When YAu3 (space group Pmmn) is calculated with DFT (r2SCAN), the calculated band gap with spin-orbit coupling is 0.00 eV.

We ran DFT (r2SCAN) on CaGaO5Sb (space group C2/c) and found that its distance to the next valence band is 0.22 eV.

When C8H11N3O4Zn (space group P-1) is calculated with r2SCAN+rVV10, the electron mass (at 19° from [011]) is 8.3 m_e, the electron mass (at 12° from a) is 16 m_e and the electron mass (at 19° from [01−1]) is 50 m_e.

We ran r2SCAN+rVV10 on Br8H2KU (space group P-1) and found that its energy above hull is 3 meV/atom, its cohesive energy is 3.09 eV/atom, its density is 4.00 g/cm³ and its formation energy with spin-orbit coupling is -1.149 eV/atom.